tetragonal (P42/nmc) ZrO2:Ni with Ni at a cation-site fraction of 9.38% and compensating V_O at an O-site fraction of 4.69%, no applied stress, one SQS realization with cell contents Zr29Ni3O61 / r2SCAN+rVV10 / average dynamical charge of Ni, Born (transverse): 2.19 e / average dynamical charge of Zr, Born (transverse): 5.37 e / average dynamical charge of O, Born (transverse): -2.66 e